formula; space group; system; method; defect formation energy [eV]
Ag3Sb; Pmm2; neutral Ag vacancy (site 3 of 3), 32-atom cell, Sb-rich; DFT (PBE); 0.40